Computed values

Crystal  Space group  Functional  Remark  Energy of mixing from InTe and InP in the Fm-3m structure [meV/atom]
In2PTe  P4/mmm  WC  doubtful: it includes the strain energy of another functional's geometry  116.1